Q: What does r2SCAN give for τ-Ni20AlB14?
A: The modulus of rigidity (G) is 105 GPa and the elastic modulus is 279 GPa.

Q: What does r2SCAN give for Y2Rh2Si [Immm]?
A: The modulus of rigidity (G) is 21 GPa and the elastic modulus is 58 GPa.

Task: estimate the r2SCAN result for the Sc-Cu-Al compound Sc11Cu4Al9 [No. 65].
Answer: modulus of rigidity (G) 52 GPa and elastic modulus 131 GPa

Task: estimate the r2SCAN result for ZrNbNi6 [P-6m2].
Answer: modulus of rigidity (G) 86 GPa and elastic modulus 227 GPa

Task: estimate the r2SCAN result for Na2MgSi2O6 [No. 43].
Answer: modulus of rigidity (G) 37 GPa and elastic modulus 94 GPa

Task: estimate the r2SCAN result for In2Se2S [No. 9].
Answer: modulus of rigidity (G) 13 GPa and elastic modulus 34 GPa

Q: What does r2SCAN give for Sc2GeTe4 [No. 166]?
A: The modulus of rigidity (G) is 16 GPa and the elastic modulus is 40 GPa.

Q: What does r2SCAN give for the Ba-Mg-Al compound Ba2Mg15Al2 [No. 166]?
A: The modulus of rigidity (G) is 29 GPa and the elastic modulus is 68 GPa.

Q: What does r2SCAN give for Nb15C8As [No. 8]?
A: The modulus of rigidity (G) is 96 GPa and the elastic modulus is 248 GPa.

Q: What does r2SCAN give for V2GeN [P63/mmc]?
A: The modulus of rigidity (G) is 84 GPa and the elastic modulus is 215 GPa.

Task: estimate the r2SCAN result for L21 Co2FeAl.
Answer: modulus of rigidity (G) 121 GPa and elastic modulus 303 GPa

Task: estimate the r2SCAN result for CuHgInTe3 [Cm].
Answer: modulus of rigidity (G) 18 GPa and elastic modulus 49 GPa